First-principles data

SiO2 glass of ordinary density modelled by the bond-switching method, one N2 molecule
functional: transition-state theory on r²SCAN+rVV10
remark: this method missed its lab check on average over such films; the glass is a bond-switching model; uncertain by an order of magnitude or more; this model of silica is too open, and so too permeable; in some cells the top is approximate, as no saddle converged
log10 permeability in mol/(m s Pa) at 25 °C (dilute-gas limit, median of 5 cells): -28.5
log10 permeability in mol/(m s Pa) at 200 °C (dilute-gas limit, median of 5 cells): -23.6
log10 permeability in mol/(m s Pa) at 400 °C (dilute-gas limit, median of 5 cells): -21.1
log10 permeability in mol/(m s Pa) at 900 °C (dilute-gas limit, median of 5 cells): -18.5

phosphosilicate glass with one P to eight Si (modelled as Si32P4O74), one triplet O2 molecule, at one cell's bottleneck, in a ring of 9 Si, 1 P and 10 O atoms, centred 2.06 Å from the nearest atom of the undisturbed glass, closest contact O to O 2.51 Å
functional: transition-state theory on r²SCAN+rVV10
remark: not checked against measurements; the glass is a bond-switching model; the search can miss sites where the gas takes an electron or reacts; uncertain by an order of magnitude or more; a real film may be far more permeable
decadic logarithm of the gas permeability coefficient in mol·m⁻¹·s⁻¹·Pa⁻¹ for that cell at infinite dilution and 25 °C: -25.3
decadic logarithm of the gas permeability coefficient in mol·m⁻¹·s⁻¹·Pa⁻¹ for that cell at infinite dilution and 200 °C: -21.6
decadic logarithm of the gas permeability coefficient in mol·m⁻¹·s⁻¹·Pa⁻¹ for that cell at infinite dilution and 400 °C: -19.7
decadic logarithm of the gas permeability coefficient in mol·m⁻¹·s⁻¹·Pa⁻¹ for that cell at infinite dilution and 900 °C: -17.6